Within vdW-DF-cx, La2Cu3Si (space group P6_3/mmc) is found to have a density of states within about 0.4 eV of the Fermi level of 0.452 states/eV per atom.
Ge substituting for In in LaZn2In (space group Pmma) (1 in 8) was studied in r²SCAN+SOC, where its density of states within about 0.4 eV of the Fermi level equals 0.428 states/eV per atom.
Within DFT-PBEsol, MgY2N (space group P6_3/mmc) is found to have a density of states within about 0.4 eV of the Fermi level of 0.850 states/eV per atom.
Within r²SCAN+SOC, a neutral Ba vacancy (9-fold site) in Ba5Al5P (space group P-6m2) (44-atom supercell) is found to have a density of states within about 0.4 eV of the Fermi level of 0.301 states/eV per atom.
In substituting for Mg (next to 8 Pt and 4 Zn) in Mg3Pt4Zn (space group C2/m) (1 in 12) was studied in HSEsol (remark: doubtful), where its density of states within about 0.4 eV of the Fermi level equals 0.202 states/eV per atom.
Within DFT (r2SCAN), an Y dopant on a Zr site in ZrMoAl6 (space group P4/mmm) (1/4 substitution) is found to have a density of states within about 0.4 eV of the Fermi level of 0.330 states/eV per atom.
Within HSEsol, Pb substituting for Mg in MgRu2Ge2 (space group I4/mmm) (1 in 5) is found to have a density of states within about 0.4 eV of the Fermi level of 0.257 states/eV per atom.
SrAgIn (space group P31m) was studied in r²SCAN-L, where its density of states within about 0.4 eV of the Fermi level equals 0.588 states/eV per atom.
A Pb dopant on a Ga site in URhGa (space group P-62m) (16.7% Pb substitution) was studied in optB86b-vdW, where its density of states within about 0.4 eV of the Fermi level equals 1.697 states/eV per atom, its spin polarisation near the Fermi level equals 56.00 %, its net spin moment of the cell equals 10.06 μB and its largest spin moment on one atom equals 1.680 μB.
A neutral Co vacancy in CrRu2Co (space group P4/mmm) (32-atom supercell) was studied in DFT-PBEsol, where its density of states within about 0.4 eV of the Fermi level equals 1.160 states/eV per atom, its spin polarisation near the Fermi level equals 10.83 % and its largest spin moment on one atom equals 0.457 μB.
Within GAM, IrPtCo6Ni2 (space group Pm) is found to have a density of states within about 0.4 eV of the Fermi level of 1.216 states/eV per atom, a spin polarisation near the Fermi level of -70.81 % and a largest spin moment on one atom of 1.966 μB.
Within DFT (r2SCAN), La3Ag3Ga6Al2In (space group F222) is found to have a density of states within about 0.4 eV of the Fermi level of 0.261 states/eV per atom and an energy of mixing from LaAgGa2Al and LaAgGa2In in the I-4m2 structure of 0.255 meV/atom.
Within SCAN, CaAg4Al6 (space group P-6m2) is found to have a density of states within about 0.4 eV of the Fermi level of 0.283 states/eV per atom.
NbIrZn (space group P-62m) was studied in HSE12s, where its density of states within about 0.4 eV of the Fermi level equals 0.594 states/eV per atom.
An I dopant on a Te site (site 1 of 2) in Sc4AsTe3 (space group I4/mmm) (1/12 substitution) was studied in hybrid DFT (HSE06), where its density of states within about 0.4 eV of the Fermi level equals 0.444 states/eV per atom.
SrNi6P2 (space group P4/mmm) was studied in DFT (r2SCAN), where its density of states within about 0.4 eV of the Fermi level equals 0.974 states/eV per atom, its spin polarisation near the Fermi level equals -28.59 % and its largest spin moment on one atom equals 0.782 μB.
Within AM05, PdPtGe (space group P4/nmm) is found to have a density of states within about 0.4 eV of the Fermi level of 0.200 states/eV per atom.
Within hybrid DFT (HSE06), Mg substituting for Ag (12-fold site) in LaAg8Zn4 (space group I4/mmm) (12.5% Mg) is found to have a density of states within about 0.4 eV of the Fermi level of 0.341 states/eV per atom.
A neutral Bi antisite on the Sc site (site 3 of 3) in Sc4BiSe3 (space group Pmmm) (32-atom supercell) was studied in DFT-PBEsol, where its density of states within about 0.4 eV of the Fermi level equals 0.556 states/eV per atom.
A Zn dopant on an Al site (6-fold site) in Cu2Al3 (space group P-3m1) (1/18 substitution) was studied in DFT (r2SCAN), where its density of states within about 0.4 eV of the Fermi level equals 0.231 states/eV per atom.
Within DFT (r2SCAN), Cs6Sn2Bi5Sb (space group P1) is found to have a density of states within about 0.4 eV of the Fermi level of 0.140 states/eV per atom and an energy of mixing from Cs3SnSb3 and Cs3SnBi3 in the Cm structure of 4.07 meV/atom.
Au3In3Sb (space group R-3) was studied in hybrid DFT (HSE06), where its density of states within about 0.4 eV of the Fermi level equals 0.317 states/eV per atom.
Ag substituting for Ni in Co4NiSi5 (space group P4/m) (1 in 4) was studied in DFT (r2SCAN) (remark: doubtful: the cells may differ in a second way, such as a distortion that only some of them made, so their differences needn't come from the stated change), where its density of states within about 0.4 eV of the Fermi level equals 0.422 states/eV per atom, its spin polarisation near the Fermi level equals -12.13 %, its net spin moment of the cell equals 6.544 μB and its largest spin moment on one atom equals 0.482 μB.
Within DFT (r2SCAN), Al substituting for Mn in MnGa4 (space group Im-3m) (1 in 8) is found to have a density of states within about 0.4 eV of the Fermi level of 0.330 states/eV per atom, a spin polarisation near the Fermi level of 2.98 % and a largest spin moment on one atom of 2.116 μB.
Hf substituting for Y in MgY2Ni9 (space group C2/m) (1 in 6) was studied in AM05, where its density of states within about 0.4 eV of the Fermi level equals 1.063 states/eV per atom.
Within hybrid DFT (HSE06), a Si dopant on a C site (next to 3 Nb and 3 Ta) in Hf2Ta3Nb2C7 (space group R-3m) (14.3% Si substitution) is found to have a density of states within about 0.4 eV of the Fermi level of 0.333 states/eV per atom.
Within DFT (LDA), W substituting for Pu in PuSe (space group Fm-3m) (1 in 16) is found to have a density of states within about 0.4 eV of the Fermi level of 2.893 states/eV per atom, a spin polarisation near the Fermi level of 87.53 %, a net spin moment of the cell of 82.92 μB and a largest spin moment on one atom of 5.014 μB.
Within HISS, a neutral Se vacancy in Pd5SnSe (space group P4/mmm) (28-atom cell) is found to have a density of states within about 0.4 eV of the Fermi level of 0.325 states/eV per atom.
Within optB88-vdW, a Mg dopant on a Zn site (6-fold site) in ScZn2 (space group P6_3/mmc) (1/24 substitution) is found to have a density of states within about 0.4 eV of the Fermi level of 0.895 states/eV per atom.
Fe3Al2Ge (space group P6_3/mmc) was studied in DFT-PBEsol, where its density of states within about 0.4 eV of the Fermi level equals 0.610 states/eV per atom, its spin polarisation near the Fermi level equals -40.65 %, its shear modulus (Hill average) equals 74.98 GPa, its Young's modulus (Hill average) equals 197.4 GPa, its elastic constant C11 equals 307.3 GPa and its elastic constant C12 equals 120.7 GPa.
Within rSCAN, IrO2 (space group P42/mnm) is found to have a density of states within about 0.4 eV of the Fermi level of 0.469 states/eV per atom.
Within TM, a neutral Ir antisite on the Sc site (11-fold site) in Sc4IrCo2 (space group R-3m) (28-atom supercell) is found to have a density of states within about 0.4 eV of the Fermi level of 0.661 states/eV per atom.